Computed values

BaAsH in #11 by r²SCAN+rVV10 shifted to the HSE06 gap → static refractive index n(0) 2.53, ion-clamped dielectric constant 6.38, index of refraction n for 589 nm light 2.86, optical birefringence (λ → ∞) 0.077, Δn(589 nm) 0.087, direct absorption onset at α = 1 μm⁻¹ 1.67 eV
K2U(BO3)2 in R-3m by r²SCAN+U shifted to the HSE06 gap → static refractive index n(0) 1.71, ion-clamped dielectric constant 2.92, index of refraction n for 589 nm light 1.73, optical birefringence (λ → ∞) 0.076, Δn(589 nm) 0.083, Vd 44
Ba2PaP3 in #12 by r²SCAN+rVV10 shifted to the HSE06 gap → static refractive index n(0) 3.24, ion-clamped dielectric constant 10.5, index of refraction n for 589 nm light 3.74, optical birefringence (λ → ∞) 0.123, Δn(589 nm) 0.397, direct absorption onset at α = 1 μm⁻¹ 1.33 eV
lithium orthoniobate in #139 by r²SCAN shifted to the HSE06 gap → static refractive index n(0) 2.09, ion-clamped dielectric constant 4.36, index of refraction n for 589 nm light 2.15, optical birefringence (λ → ∞) 0.215, Δn(589 nm) 0.232, direct absorption onset at α = 1 μm⁻¹ 4.43 eV
C4H9NaO7 in #2 by r²SCAN+rVV10 shifted to the HSE06 gap → static refractive index n(0) 1.58, ion-clamped dielectric constant 2.49, index of refraction n for 589 nm light 1.60, optical birefringence (λ → ∞) 0.320, Δn(589 nm) 0.359, Vd 31
Cm2H4Se in #166 by r²SCAN shifted to the HSE06 gap → static refractive index n(0) 2.74, ion-clamped dielectric constant 7.52, index of refraction n for 589 nm light 3.14, optical birefringence (λ → ∞) 0.097, Δn(589 nm) 0.361, direct absorption onset at α = 1 μm⁻¹ 2.24 eV
Ag4BiF7 in #12 by r²SCAN+rVV10 shifted to the HSE06 gap → static refractive index n(0) 1.87, ion-clamped dielectric constant 3.48, index of refraction n for 589 nm light 1.92, optical birefringence (λ → ∞) 0.068, Δn(589 nm) 0.078, direct absorption onset at α = 1 μm⁻¹ 3.18 eV
C12H14Cu3N16O6 in #2 by r²SCAN+rVV10 shifted to the HSE06 gap → static refractive index n(0) 1.82, ion-clamped dielectric constant 3.33, index of refraction n for 589 nm light 1.89, optical birefringence (λ → ∞) 0.520, Δn(589 nm) 0.589, direct absorption onset at α = 1 μm⁻¹ 3.10 eV